Co3NiSi8 [Cmmm], +2% uniaxial strain along [010] by DFT-PBEsol → distance from Co to its farthest first-shell neighbor 2.312 angstrom, average Poisson strain -0.733 %
Co4HfZrSi4 [C2/m], +1% uniaxial strain along [100] by DFT-PBEsol → distance from Co to its farthest first-shell neighbor 2.227 angstrom, average Poisson strain -0.268 %
Fe4Co [Fmmm], -1% biaxial strain in the (001) plane by DFT-PBEsol → distance from Co to its farthest first-shell neighbor 2.419 angstrom, relative change in the (001) interplanar spacing 0.719 %
IrCoSi2 [P21], -1% uniaxial strain along [100] by DFT-PBEsol → distance from Co to its farthest first-shell neighbor 2.845 angstrom, average Poisson strain 0.375 %
IrCo2 [Immm], +3% biaxial strain in the (010) plane by DFT-PBE → distance from Co to its farthest first-shell neighbor 2.705 angstrom, relative change in the (010) interplanar spacing -2.956 %
Co2Ni3Si10 [Immm], -3% uniaxial strain along [100] by DFT-r2SCAN → distance from Co to its farthest first-shell neighbor 2.308 angstrom, average Poisson strain 0.941 %
CoPd [C2/m], -0.5% biaxial strain in the (100) plane by DFT-PBE → distance from Co to its farthest first-shell neighbor 2.990 angstrom, relative change in the (100) interplanar spacing 0.381 %
CoCu2Al3 [Fmm2], at 5 GPa by DFT-PBEsol → distance from Co to its farthest first-shell neighbor 3.054 angstrom, relative volume change -4.303 %
PtCo3Ge2Si2 [Pm], -1% uniaxial strain along [001] by DFT-r2SCAN → distance from Co to its farthest first-shell neighbor 2.898 angstrom, average Poisson strain 0.336 %
marcasite-type CoSb2, -1% uniaxial strain along [010] by DFT-PBEsol → distance from Co to its farthest first-shell neighbor 2.521 angstrom, average Poisson strain 0.199 %
Fe3CoNi [Fmm2] by DFT-PBEsol → distance from Co to its farthest first-shell neighbor 2.423 angstrom
Co3Ir [Pmm2], +1% biaxial strain in the (001) plane by DFT-PBE → distance from Co to its farthest first-shell neighbor 2.636 angstrom, relative change in the (001) interplanar spacing -0.722 %
TaRuIrCo [Pmmm] by DFT-PBE → distance from Co to its farthest first-shell neighbor 2.720 angstrom
Fe3CoNi2 [Pmmm], at 2.5 GPa by DFT-PBE → distance from Co to its farthest first-shell neighbor 2.531 angstrom, relative volume change -1.272 %
Zr2CoCu [Pm], +0.75% uniaxial strain along [001] by DFT-PBEsol → distance from Co to its farthest first-shell neighbor 2.759 angstrom
Co2PdNiGe4 [Pm], +1.5% biaxial strain in the (001) plane by DFT-PBEsol (remark: doubtful) → distance from Co to its farthest first-shell neighbor 2.846 angstrom